First-principles data

crystal  space group  case  method  remark  result
clean monoclinic ZrO2(-111) surface  -  reaction Zr* + CH3SH(g) → Zr(SCH3)* + H* (on O) at a top Zr atom (originally bonded to 6 O), in-plane supercell area: 1.33 nm2  ωB97M-V//r2SCAN+rVV10  not checked against measurements  reaction energy ΔE for taking up the ligand -1.85 eV
surface reaction Rh(CH2CHCH2)3_ads → Rh(CH2CHCH2)2(CH2CHCH)_ads + H_ads on Rh(111) with 5.1 × 10¹⁴ cm⁻² of preadsorbed H  -  periodic surface cell of 1.57 square nanometres  rev-vdW-DF2  this method missed its lab check on clean surfaces' barriers; the barrier may be far too high, as the path may not begin at the reactant's lowest pose; the barrier may be too low, as DFT didn't follow the whole path  transition-state energy relative to the adsorbed reactant 1.05 eV
α-alumina  R-3c, rhombohedral  Tc_Al, total spin moment of 3 μB in the +1 charge state and 2 μB in the 0 charge state  DFT-r2SCAN  such barriers missed their lab check, and real ones can be far lower  non-radiative electron-capture barrier by Marcus theory, starting from charge state +1 1.83 eV; ΔEb for hole capture, q = 0 (classical, from potential energy curves along the configuration coordinate) 1.47 eV; activation barrier for capture of a hole at charge 0, Marcus model 1.39 eV
[Bi(C2H7O7P2)(H2O)7]2+ in water  -  dodecahedral, singlet, ligand bound by 1 phosphoryl O, protonated at alcohol O and phosphoryl O ×3; ligand, in any protonation state: 1-hydroxyethane-1,1-diphosphonate  B3LYP-D4/C-PCM with no outer waters  -  harmonic wavenumber of the highest-frequency mode 3826 cm^-1
hafnon (hafnium silicate)  -  Ti_Hf-V_Hf pair, charge -1, spin 1/2, about C1 symmetry, nucleus: Ti with 7 O at 1.81 to 2.15 Å, part of the defect, 4.0 Å from the atom with the most spin  PBEsol on HSE06 geometries  not checked against measurements; this charge is never the stable one  ⁴⁷Ti quadrupolar coupling constant -50.5 MHz
gaseous La(OMe)  -  name: methoxolanthanum  binary-encounter-Bethe (BEB) theory on G0W0 levels//ωB97X-D3(BJ)  not checked against measurements  8 eV total electron ionisation (EI) cross-section 3.29 Å²; 10 eV total electron ionisation (EI) cross-section 5.02 Å²; 12 eV total electron ionisation (EI) cross-section 6.39 Å²; 15 eV total electron ionisation (EI) cross-section 7.94 Å²; 20 eV total electron ionisation (EI) cross-section 9.95 Å²; 30 eV total electron ionisation (EI) cross-section 12.0 Å²
silicon-I  -  N_Si-Ni_i pair, total spin moment of 1 μB in the 0 charge state and 0 μB in the -1 charge state  DFT-HSE06  such energies were too low in their lab check  vertical optical emission energy, conduction band to defect, charge 0 before capture 0.51 eV; vertical photoionisation energy for electron release from charge state -1 0.77 eV; vertical optical emission energy, defect to valence band, charge -1 before capture 0.37 eV; vertical optical transition energy for hole ionization at q = 0 0.63 eV
a-Ga-Zn-O (cation ratio Ga:Zn = 1:5)  -  O atom (bonded to 4 Zn at 1.95 to 1.97 Å), no defects, quench #7  DFT-r2SCAN  such values missed their lab check; a learned potential made the glass  ¹⁷O quadrupole coupling C_Q (eQV_zz/h) 1.14 MHz; ηQ 0.46
SiO2-covered Si(001)  -  O atom (bonded to 2 Si at 1.64 to 1.65 Å with an angle of 136°; 3.5 Å from the defect's centre; 0.2 Å into the amorphous SiO2 from the interface) at a Si dangling bond (backed by three Si, a centre of the Pb family) (charge -1; 0.8 Å into the Si from the interface) in a stack  DFT-HSE06  one small model of the interface  q_O (IAO, ground state) -0.90 e
planar-constrained layered hexagonal phase of Al0.67Sc0.33N with 8.33% of the cations replaced by Zn and 8.33% of the anions by O  -  zero stress, one Al28Sc16Zn4N44O4 special quasirandom structure (SQS)  DFT-PBEsol  the same calculation in HSE06 missed its lab check  calculated bandgap (counting any defect levels) 1.59 eV
M-phase (P21/c) Hf0.5Zr0.5O2 (001) film with 6 layers of metal ions and vacuum on both sides  -  Hf and Zr on alternating planes, 2×1 lateral cell, bare faces, 1 Ca_Hf + 1 V_O in each 53 Å² cell, dopants at the film centre  PBEsol on r2SCAN+rVV10 geometries  not checked against measurements; its sign can depend on which middle layer the dopants took  dopant-induced change in the vacuum energy difference across the slab (surface with higher E_vac before doping minus the opposite surface) 0.32 eV
Ge(100)-(2×1), with one Br on each dimer atom  -  etch step (*Ge)2GeBr2 + HCl(g) → (*Ge)GeBr2Cl + *GeH (HCl breaking the Ge-Ge back bond; once the site has reacted with 1 Br2), 1.28 nm² cell  rev-vdW-DF2//r2SCAN+rVV10  not checked against measurements; includes the strain of a crowded layer; one ligand starts as a bridge to another atom; other bonds change too  product energy relative to the separated reactants -0.10 eV
SiH2I2 adsorbed on Si-terminated CoSi2(111) precovered with 2.7 Me-amd per nm²  -  1.49 nm² cell, Me-amd: N,N'-dimethylacetamidinate  RPBE//rev-vdW-DF2  the same calculation in rev-vdW-DF2 missed its lab check on clean surfaces; the layer has a lower arrangement that the search missed  adsorption energy, with more negative values meaning stronger binding 0.40 eV
bare GaAs(001)-β2(2×4)  -  reaction Si2H6(g) → SiH3* + SiH3* (dissociative adsorption; SiH3 goes to the Ga atom and SiH3 to the As atom) at a threefold atom at the trench's edge and the dimer atom that it bears (bare Ga and bare As), 2.55 nm² simulation cell  ωB97M-V//r2SCAN+rVV10  not checked against measurements  precursor-state adsorption energy before reaction (negative = bound) -0.67 eV; reaction energy from separated reactants to product -1.26 eV
OH-terminated α-cristobalite SiO2(101), 4.9 single SiOH/nm²  -  reaction O-Mn(iPr-amd)* + N2H4 → O-Mn(NHNH2)* + HiPr-amd (co-reactant's ligand exchange; following O-H* + Mn(iPr-amd)2 → O-Mn(iPr-amd)* + HiPr-amd; the grafted Mn is bonded to one O and one OH of the surface; iPr-amd = N,N'-diisopropylacetamidinato), 1.63 nm² simulation cell  r2SCAN+rVV10  not checked against measurements  precursor-state adsorption energy before reaction (negative = bound) -1.18 eV; reaction energy after desorption of the gaseous product, relative to the separated reactants 0.77 eV; reaction energy from separated reactants to adsorbed products, before desorption -0.59 eV; product desorption energy 1.37 eV
Er-doped polar orthorhombic ZrO2 (Pca2₁) with Er on 6.25% of cation sites and charge-compensating vacancies on 1.56% of O sites  -  (111) epitaxial film, biaxial strain of +2%, alloy modelled by one Zr30Er2O63 SQS, spatially uniform switching via a tetragonal structure  DFT-PBEsol  not checked against measurements  polarisation switching barrier 21.0 meV per formula unit; energy difference between the reversed and initial states at fixed dopant positions 9.3 meV per formula unit; ½ΔP on switching, c-axis component 43.2 μC/cm2
hydroxylated hexagonal-phase La2O3 (0001) (OH coverage = 10.0 nm⁻²)  -  reaction O-H* + O-Ta(NMe2)4* → (O)2Ta(NMe2)3* + HNMe2 (later ligand exchange; following O-H* + Ta(NMe2)5 → O-Ta(NMe2)4* + HNMe2; the grafted Ta is bonded to one O of the surface), 1.20 nm² simulation cell  ωB97M-V//r2SCAN+rVV10  r2SCAN+rVV10 missed its lab check on barriers  forward barrier, highest climb from a minimum to a saddle point 0.42 eV; reverse activation energy from an intermediate 0.18 eV
La substituting for Ru in a Ru(0001)/a-Al2O3/Ru(0001) stack  -  outermost electrode layer at interface 1, site coordinated by 1 O + 9 Ru, 10.5×10¹³ cm⁻²  LAK  one site in one model  net atomic charge of La from Bader analysis 1.47 e
hydrogen atom adsorbed on Al/Ni-terminated NiAl (110) at an Al(CH3) precoverage of 4.9 per nm²  -  periodic surface cell of 1.64 square nanometres  rev-vdW-DF2  this method missed its lab check on clean surfaces; the clean surface's cell may differ in width  ΔΔE_ads vs. clean surface (positive = weaker binding) 0.09 eV
alpha-tellurium dioxide  P41212, tetragonal  Ir_Te  DFT-HSE06  -  nearest-neighbor Ir-O distance (charge state -1) 1.93 Å; off-center distance of the Ir dopant, charge state -1 0.23 Å; nearest-neighbor Ir-O distance (charge state -2) 1.95 Å; off-center distance of the Ir dopant, charge state -2 0.67 Å; nearest-neighbor Ir-O distance (charge state -3) 2.05 Å; off-center distance of the Ir dopant, charge state -3 0.71 Å
clean monoclinic HfO2(001) surface  -  surface Hf atom (bonded to 6 O, and to O of the adsorbate; 1.1 Å below the adsorbate-free surface's top heavy atom) beside intact adsorbed Si(OEt)4, adsorbed at an areal density of 0.95/nm²  HSE06 ΔSCF on r2SCAN+rVV10 geometries  its lab check passed, but had no case like this; the surface is metastable, as it has a lower form; partly dissociated, with a bond stretched by over 18%; at best metastable, as a reacted form is lower; less sure for a transition metal in a compound  XPS chemical shift of Hf 4f7/2 from the substrate component 0.36 eV
wurtzite GaN  P63mc  Al on Ga's site next to Mg on Ga's site, charge 0, spin 1/2, about C1 symmetry, nucleus: Ga with 4 N at 1.91 to 1.96 Å, 5.0 Å from the atom with the most spin  DD-PBE0 on HSE06 geometries  may not be the lowest state of this charge; not fully relaxed; the cell is far too small for this state; the isotropic part lacks core polarization  A_iso(⁶⁹Ga) -26.2 MHz; dipolar hyperfine coupling T(⁶⁹Ga) (A∥ = A_iso + 2T) 1.62 MHz
the reaction SiH* → H* + Si* on Si-terminated Mo3Si(110) precovered with 5.9 O per nm²  -  1.35 nm² cell  rev-vdW-DF2  the layer rearranges into a higher form than its reference, and a lower one may exist  Si-H separation at the saddle point for the dissociating bond 1.83 Å; absolute value of the transition-state imaginary frequency, frozen slab 218 cm^-1; total net Bader charge of the adsorbed species in the TS geometry -0.16 e; ZPE difference between transition state and initial state -0.05 eV
a-InGaZnO4 (low density, 5.53 g/cc)  -  O atom (of a hydroxyl; neighbours In at 2.18 Å (which has 5 O), In at 2.30 Å (5 O), In at 2.35 Å (6 O); H at 0.977 Å; 0.98 Å from the defect) at interstitial H (charge +1; as a hydroxyl; nearest metals In at 2.6 Å, In at 2.6 Å, In at 2.7 Å, Ga at 2.8 Å and Ga at 2.8 Å), convolved with a 1 eV broadening function, energies calibrated on the observed peak of ZnO  LAK with a full core hole on r2SCAN geometries  such values missed their lab check; a learned potential made the glass; includes a lasting rearrangement of the glass  oxygen K-edge photoabsorption onset (defined by σ reaching 0.25 Mb) 533.38 eV; O K-edge XAS intensity-weighted average energy (IWAE, 528–548 eV) 539.23 eV; O K-edge NEXAFS peak position (1st of 3) 536.1 eV; O K-edge absorption peak energy (2nd of 3 peaks) 538.6 eV; oxygen K-edge NEXAFS peak position (3rd peak out of 3) 546.6 eV